{"compound": "cassiterite (SnO₂)", "system": "Zn at the Sn position adjacent to Zn at the Sn position", "method": "PBE0", "binding energy E_b for (Zn_Sn-Zn_Sn)³⁻ formed from Zn_Sn²⁻ + Zn_Sn⁻ (positive if bound) [eV]": -0.01}
{"compound": "Ag₂ScInO₄", "space_group": "P3̄m1", "system": "Ho at the Ag position, atomic chemical potentials pinned by the products of host decomposition", "method": "r2SCAN with HSE06 band edges", "remark": "further charges may be stable", "energy of defect formation with the Fermi level at the gap centre [eV]": 4.03}
{"compound": "β-Ga₂O₃", "space_group": "C2/m", "system": "Al at the Ga position adjacent to Fe at the Ga position", "method": "HSE06", "binding energy E_b for (Al_Ga-Fe_Ga)⁺ formed from Al_Ga⁰ + Fe_Ga⁺ (positive if bound) [eV]": 0.01, "binding energy E_b for (Al_Ga-Fe_Ga)⁰ formed from Al_Ga⁰ + Fe_Ga⁰ (positive if bound) [eV]": 0.02, "binding energy E_b for (Al_Ga-Fe_Ga)⁻ formed from Al_Ga⁰ + Fe_Ga⁻ (positive if bound) [eV]": 0.04}
{"compound": "alpha-Zn₂SiO₄(112̄0) surface", "system": "outermost layer a half-occupied layer of O, subsurface 2 O and Zn₂Si", "method": "r2SCAN", "occupied surface-state level above the bulk VBM [eV]": 0.69, "azimuthally averaged tensile surface stress [N/m]": -0.8}
{"compound": "CaFe2Si2", "space_group": "I4/mmm", "system": "(103) surface, ending in Fe over Si", "method": "r2SCAN", "perpendicular relaxation of the outermost iron atoms away from the slab's central plane [Å]": -0.25}
{"compound": "C₁₆H₁₂N₂O₈", "space_group": "P1̄", "system": "F at the O position, Wyck. 2i, x/a = 0.31, y/b = 0.17, z/c = 0.72", "method": "r2SCAN+rVV10 with HSE06 band edges", "zero-phonon line for electron capture in charge state +1 [eV]": 2.40, "Franck-Condon shift d_FC for capture of an electron by a center of charge +1 [eV]": 0.25, "average phonon energy for electron capture in charge state +1 [meV]": 121, "classical electron capture barrier ΔE_b (initial charge +1) [eV]": 4.57, "PL band maximum ħω_max for radiative capture of a CBM electron in charge state +1 [eV]": 2.14, "PL FWHM (300 K, electron capture, initial charge +1) [eV]": 0.42}
{"compound": "Sr4CaTe5", "space_group": "I4/mmm", "system": "(112) surface, ending in SrTe over SrTe and CaTe, from the bulk band edges", "method": "r2SCAN+rVV10", "IP [eV]": 4.68}
{"compound": "SrSnSi3O9", "space_group": "P-6c2", "system": "Sb on Sn's site", "method": "r2SCAN with HSE06 band edges", "emission FWHM at 300 K for hole capture in charge state -1 [eV]": 0.81}
{"compound": "NaDySe₂(101̄1) surface", "space_group": "R3̄m", "system": "outermost layer a half-occupied layer of Na, subsurface Se, from the bulk band edges", "method": "r2SCAN+rVV10", "remark": "4f levels left out", "IP [eV]": 5.22}
{"compound": "bixbyite Sc₂O₃", "system": "C at the O position, under the most favorable growth conditions for the defect", "method": "r2SCAN with HSE06 band edges", "defect formation energy of the +4 charge state for E_F at the valence band edge [eV]": -6.90, "defect formation energy of the +3 charge state for E_F at the valence band edge [eV]": -4.45, "defect formation energy of the +2 charge state for E_F at the valence band edge [eV]": -1.93, "defect formation energy of the +1 charge state for E_F at the valence band edge [eV]": 0.94, "defect formation energy of the -1 charge state for E_F at the valence band edge [eV]": 7.15, "defect formation energy of the -2 charge state for E_F at the valence band edge [eV]": 10.96}
{"compound": "Hg2BeTe3", "space_group": "Cmc21", "system": "(010) surface, ending in Te over Be", "method": "r2SCAN+rVV10", "surface energy σ [J/m2]": 0.30}
{"compound": "SrSn₀.₃₇₅Zr₀.₆₂₅O₃", "space_group": "Pnma", "system": "substitutionally disordered alloy", "method": "r2SCAN", "atomic volume [Å^3/atom]": 13.7}
{"compound": "CuNbTe₂", "space_group": "P2₁/m", "method": "r2SCAN", "atomic volume [Å^3/atom]": 22.7}
{"compound": "monoclinic CaGa₂O₄", "system": "neutral O vacancy, in the oxygen-rich limit, 4e position at fractional coordinates 0.14, 0.74, 0.07", "method": "r2SCAN", "formation enthalpy [eV]": 4.11}
{"compound": "wurtzite BeO", "system": "B at the Be position adjacent to a Be vacancy", "method": "r2SCAN", "remark": "some electrons of B_Be–v_Be(-5) may be the host's own; B_Be–v_Be(-5) may not be converged", "(3-/5-) charge transition level above the VBM [eV]": 8.52}
{"compound": "clinoenstatite (MgSiO₃)", "space_group": "P2₁/c", "system": "Mg antisite on the Si site, 4e (0.05, 0.16, 0.82)", "method": "HSE06", "(-/2-) charge transition level above the VBM [eV]": 2.90, "(-/2-) charge transition level below the CBM [eV]": 3.83}
{"compound": "Zn₃InGaO₆", "space_group": "R3m", "method": "r2SCAN", "theoretical smallest valence-to-conduction band separation at the same k-point [eV]": 1.56}
{"compound": "AlTaO₄", "space_group": "C2/m", "system": "O vacancy, Wyck. 4i, x/a = 0.14, y/b = 0, z/c = 0.03", "method": "r2SCAN with HSE06 band edges", "remark": "further charges may be stable", "number of unpaired electrons in the +2 charge state": 0.00, "number of unpaired electrons in the +1 charge state": 1, "number of unpaired electrons in the 0 charge state": 0.00, "number of unpaired electrons in the -1 charge state": 1}
{"compound": "Hf", "space_group": "Im-3m", "system": "neutral Hf vacancy, Hf-rich", "method": "r2SCAN", "defect formation energy (no ionic relaxation) [eV]": 2.29}
{"compound": "zircon-type ScVO4", "space_group": "I41/amd", "system": "neutral Sc vacancy, Sc-rich", "method": "r2SCAN", "defect formation energy (no ionic relaxation) [eV]": 16.54, "change in total magnetic moment [μ_B]": 1}
{"compound": "Fe₁.₅Al₂.₅C₃", "space_group": "R3̄m", "system": "substitutionally disordered alloy", "method": "r2SCAN", "ΔE_mix [meV per atom]": 147.2, "interaction parameter Ω [eV per shared site]": 1.099, "mass per unit volume [g/cm^3]": 3.95, "V/V_Vegard − 1 [%]": 4.3}
{"compound": "SbAs₃Se₆", "space_group": "P2₁/m", "system": "Ge at the As position, crystallographic site 2e at (0.91, 0.25, 0.15), synthesis conditions most favoring the defect", "method": "r2SCAN+rVV10 with HSE06 band edges", "energy of defect formation with the Fermi level at the gap centre [eV]": 0.28}
{"compound": "layered monoclinic GeSe₂", "system": "As at the Ge position, 4e (0.16, 0.5, 0.3)", "method": "r2SCAN+rVV10 with HSE06 band edges", "number of unpaired electrons in the +1 charge state": 0.00, "number of unpaired electrons in the 0 charge state": 1, "number of unpaired electrons in the -1 charge state": 0.00}
{"compound": "WSeS(0001) surface", "space_group": "P6̄m2", "system": "outermost layer Se, subsurface W, from the bulk band edges", "method": "r2SCAN+rVV10", "electron affinity [eV]": 4.30}